| formula | case | functional | remark | O 1s BE shift (initial state only) vs. mean O BE of the defect-free film [eV] | initial-state ΔBE(O 1s) vs. the same atom without the defect [eV] |
|---|---|---|---|---|---|
| InGaZnO<sub>4</sub> in the amorphous phase | O atom (bonded to 1 In, 2 Ga and 1 Zn; 3.28 Å from the defect) at an O vacancy (charge 0; the missing O was bonded to 1 In, 1 Ga and 1 Zn; nearest metals Ga at 1.8 Å, In at 2.1 Å, Zn at 2.4 Å, Ga at 2.8 Å and Ga at 3.2 Å) | DFT (r2SCAN) | not checked against measurements; a learned potential made the glass; it may ionize in a larger cell; with the core hole its sign may differ | 0.50 | 0.03 |